First-principles data

HSE12s gives ZrPdAgSn [F-43m] a lowest optical-branch frequency at the BZ center (negative for an imaginary mode) of 97.00 cm^-1.

r2SCAN gives Fe2Co3Mn [P4mm] a lowest optical-branch frequency at the BZ center (negative for an imaginary mode) of 78.96 cm^-1.